[r2SCAN] Sc₂ZrZn, (110) thin film, with a thickness of about 9 Å, orientation given in the ordered crystal's own axes: work function = 3.47 eV